First-principles data

PET-OMAD-S (machine-learned potential) gives BaZrPd2Sb2 [P-3m1] a lowest optical-branch frequency at the BZ center (negative for an imaginary mode) of 71.24 cm^-1. DFT-PBEsol predicts that a beryllium substitutional on copper (Be_Cu) in alpha-CuInSe2 (10% Be) has a theoretical E_LUMO − E_HOMO of 0.000 eV. DFT-HSE06 gives a neutral vacant nitrogen site (Vac_N) in PbC2N2S2 [C2/c] (28-atom cell) an average outward displacement of the defect's nearest neighbors of -1.041 angstrom and a largest host-atom relaxation distance of 1.128 angstrom. DFT-r2SCAN predicts that NaInSb [P1] has a unit cell dimension a of 4.490 angstrom, a b-axis length of 5.891 angstrom and a length of lattice vector c of 7.749 angstrom. r2SCAN+SOC predicts that La8Ge5As [I-4] has a density of electronic states g(E) within roughly 0.4 eV on either side of the Fermi level of 0.631 states/eV per atom. DFT-r2SCAN predicts that P substituting for O (site 1 of 2) in Sc2CoSnO6 [R3] (1 in 24) has a total spin magnetic moment of the cell of 11 μB and a maximum local spin moment of 2.621 μB. r2SCAN-L predicts that neutral hydrogen in an interstitial position (H_i) in Ca5Mg [P-6m2] (24-atom cell, Mg-rich) (remark: doubtful: it includes the strain energy of another functional's geometry) has a defect formation enthalpy ΔHf of -0.96 eV. WC gives the MgPt5Zn4(110) surface [P4/mmm] (8.1 Å film) (remark: doubtful: it includes the strain energy of another functional's geometry) a surface energy of 2.04 J m⁻².